DFT results

Compound, Space group, System, Method, Result
Sc1 Te5, Cmcm, -, r2SCAN+rVV10, exfoliation energy 17.4 meV/Å²; exfoliation energy without the dispersion term 4.22 meV/Å²
F8 In2 Zn3, R-3m, -, r²SCAN, shear modulus 8 GPa; Young's modulus 21 GPa
Bi12 O20 Sn1 (111), I23, -, r²SCAN, surface energy 0.56 J/m2
Ge1 Hf2 N1, P63/mmc, -, r²SCAN, density 12.13 g/cm³; energy above competing phases 119 meV/atom; cohesive energy 6.53 eV/atom; states at Fermi level 0.34 per eV per atom
O6 Pb3 Ti1, C2/m, -, r2SCAN+rVV10, volume 13.4 Å³/atom
FeCr2Te4, C2/m, -, r²SCAN, volume 24.4 Å³/atom
C2 N2 Se1, Cmce, As-on-Se substitution (AsSe), "the study of a defect (r2SCAN+rVV10, against HSE06's band edges)", "defect's formation energy in mid-gap, under the growth that favours it 0.77 eV"
SrPdGa3, Cmcm, (101) surface, r²SCAN, surface energy 1.03 J/m2
Ge1 In2 Se1, I-42d, -, G0W0 from r2SCAN (with r2SCAN's spin-orbit coupling added), calculated least direct gap by G0W0 with spin-orbit coupling 0.32 eV; calculated excess of the least direct gap over the band gap by G0W0 with spin-orbit coupling 0.00 eV
Pd5 Ti1 (131), Cmmm, slab: large, the study of adsorption in BEEF-vdW (on RPBE's structures), spread of the adsorption energy of CO over BEEF-vdW's ensemble 0.21 eV
Ga15 La16 O48 Sb1, R-3, -, HSE, magnetic moment 0.00 μB/atom
Al2 Cu4 Ti3, Cmcm, -, r²SCAN, shear modulus 79 GPa; Young's modulus 199 GPa
Ge2 Ru3 V2, R3m, -, r²SCAN, magnetic moment 0.00 μB/atom
Hf4 O1 Zn2, C2/m, -, r²SCAN, density 12.16 g/cm³; energy above competing phases 45 meV/atom; cohesive energy 5.40 eV/atom; states at Fermi level 0.63 per eV per atom
V3C, Cmcm, (010) surface, the study of adsorption in HSE06 (starting from r2SCAN's structures), adsorption energy of O by HSE06 -3.154 eV
Ca2 Hf1 O4 (110), Pbam, -, r²SCAN, surface energy 1.29 J/m2
Cu2TcCl6, R-3, -, r2SCAN+rVV10, volume 21.1 Å³/atom
ordered Ba0.75Sr0.25ZrO3, I4/mmm, -, r2SCAN+rVV10, density 6.03 g/cm³; energy above competing phases 12 meV/atom; cohesive energy 6.99 eV/atom
Al1 C1 Nd3 (221), Pm-3m, -, r²SCAN, surface energy 1.01 J/m2
Mg5 Nd1 Ni1 (001), Cmcm, nonmagnetic calculation, r²SCAN, work function 3.41 eV
Ge1 Pd1 Y1, Imm2, -, r²SCAN, volume 19.4 Å³/atom
O4 Sn1 Sr2, Cmce, interstitial H atom (H_i), "r2SCAN, against HSE06's band edges", "defect's donor level, below the conduction-band bottom 0.95 eV; defect's deepest level, from the nearer band edge 0.95 eV; defect's acceptor level, above the valence-band top 3.66 eV; formation energy of interstitial H⁺ at the valence-band top, from H2 gas -1.83 eV"
In1 La1 Rh1 (10-10), P-62m, -, r²SCAN, work function 2.77 eV
Hf2 Hg1 N1, Cmcm, -, r²SCAN, bulk modulus 160 GPa